Compound & Symmetry & System & Method & Result \\
\hline
MgCu2P2O8 & P1 & Sb substituting for P (site 2 of 2), 1 in 8 & DFT (PBEsol) & M$_{tot}$ per cell 0.000 Bohr magnetons; maximum atom-resolved spin moment 0.601 Bohr magnetons \\
orthorhombic Co-Pt-Ni-Al compound CoPtNi$_{3}$Al$_{3}$ & Amm2, no. 38 & - & DFT (PBEsol) & N(E) within ~0.4 eV of E$_{F}$ 0.693 states/eV per atom \\